According to DFT-LDA, CaF2 in Fm-3m has a calculated smallest direct gap of 7.249 eV. In the lab, it shows a smallest direct gap of 11.7 eV (fluorite, single crystal, Γ15-Γ1 interband transition, above exciton peak, reflection spectra). At the DFT (PBEsol) level, a free-standing 2D crystal of InBiPCl shows a lattice constant a of 3.968 Å, a mean distance to the nearest neighbour of 2.742 Å and a height between the outermost atoms of 4.747 Å. At the optB88-vdW level, RuSi$_{2}$ in Fm$\bar{3}$m, cubic (in the CoSi$_{2}$ lattice) shows a density of states within about 0.2 eV of the Fermi level of 0.615 states/eV per atom and a mean Fermi velocity of 6.343 10⁵ m/s. At the r2SCAN+rVV10 level, ferric antimonate in F222, orthorhombic (+2.4% equibiaxial strain in (100), other strain components zero) (remark: doubtful: differences from other cells or methods may come from unequal k-meshes, smearings or other settings) shows a largest spin moment on one atom of 3.867 μB. At the PBE0@PBE level, InGaO$_{3}$ in P6$_{3}$/mmc, hexagonal (+1.6% equibiaxial strain in (0001), other strain components zero) shows a calculated smallest direct gap of 3.475 eV. As measured, unstrained InGaO3 (β-Ga2O3 type, C2/m) has a band gap of 3.3 eV (approximate). According to DFT (PBEsol), Ba$_{2}$ZrPbO$_{6}$ in Fm$\bar{3}$m, cubic (-1.5% equibiaxial strain in (111)) has an energy relative to the unstrained cell of 5.866 meV/atom and a mean in-plane stress, positive in tension of -3.968 GPa. At the r2SCAN meta-GGA level, TiV2W3N6 in Imm2 (-1.5% uniaxial strain along [001]) shows a volume of 9 Å³ per atom. At the revTPSS level, tetragonal TiRh (-2% equibiaxial strain in (110)) shows a density of states within about 0.2 eV of the Fermi level of 1.189 states/eV per atom, a mean Fermi velocity of 3.672 10⁵ m/s, an energy relative to the unstrained cell of 10.46 meV/atom and a mean in-plane stress, positive in tension of -5.636 GPa. At the LDA+U level, Mn$_{2}$HfSnO$_{6}$ in R3, rhombohedral shows a largest spin moment on one atom of 4.534 μB. According to DFT (PBE), V2CN in R-3m has a volume of 9 Å³ per atom. At the DFT (PBEsol) level, KCrAs$_{2}$O$_{7}$ in C2, monoclinic (-4.5% equibiaxial strain in (001)) (remark: doubtful: the cells may differ in a second way, such as a distortion that only some of them made, so their differences needn't come from the stated change) shows a lattice constant a of 7.398 Å, a lattice constant c of 8.087 Å, a density of 3.111 g/cm³, a mean distance to the nearest neighbour of 1.816 Å, a shortest distance from O to its first shell of neighbours of 1.694 Å and a longest distance from O to its first shell of neighbours of 1.783 Å. According to GLLB-SC, ZrSi$_{5}$N$_{8}$ in Pm, monoclinic has a mean electron mass of 1.13 electron masses.